SevenNet-l3i5 (machine-learned potential) predicts that AgZn2GaS4 (Pmn21) (remark: without LO-TO splitting) has an ω_max(Γ) of 337 cm⁻¹.
LDA gives a sheet of Sb₂Ge₃O₉ an electron effective mass m* of 5.63 mₑ.